DFT results

We ran RPBE//r2SCAN+rVV10 on the reaction O-H* + HfCl4 → O-HfCl3* + HCl (first ligand exchange) on hydroxylated α-Al2O3(0001), with 5.1 terminal OH and 5.1 bridging OH per nm² (1.37 nm² surface cell) (remark: not checked against measurements; includes a rearrangement of the surface; other bonds change too) and found that its adsorption energy E_ads of the reactant (negative = exothermic) is -0.25 eV.